DFT results

| Crystal | Symmetry | Case | Functional | Remark | Surface energy γ [J/m2] |
|---|---|---|---|---|---|
| InAlN2 (indium aluminum nitride) | I-42d | (110) slab, d_slab = 6.6 Å | BLYP | doubtful: it includes the strain energy of another functional's geometry | 1.58 |
| Sc3InN4 (scandium indium nitride) | R-3m | (11-20) slab, d_slab = 4.9 Å | DFT (PBE) | - | 2.50 |